First-principles data

Formula	Symmetry	Case	Functional	Remark	Result
AuPdZr2	P4/mmm	point defect Hg_Au, 1 out of 8	PET-OMAD-S (machine-learned potential)	-	substitution energy 0.60 eV
Nb2CuCS2	P3m1	neutral S interstitial, 24-atom cell, from the pure elements	TM	doubtful: it includes the strain energy of another functional's geometry	formation energy 2.44 eV
In4P4SZn	R3m	-	HSE06	-	calculated smallest direct gap 1.385 eV
NiAs-type CoS	P63/mmc	(10-10) surface, 5.7 Å film	HISS	-	density of states within about 0.2 eV of the Fermi level 0.228 states/eV per atom